Calculated properties

formula	system	method	remark	formation energy at the most stable site (charge +1) [eV]	formation energy at the most stable site (charge -1, counting only the hydride at -1) [eV]	formation energy at the most stable site (charge -1, as a hydroxyl beside two trapped electrons) [eV]
hydrogen interstitial (H_i) in amorphous In-Ge oxide with In:Ge = 5:1	structure 3, 155 atoms per cell, E_F = E_C, μ = ½E(H2)	HSE06 (relaxed in HSE06)	a learned potential made the glass; not checked against measurements	-1.18	0.96	0.15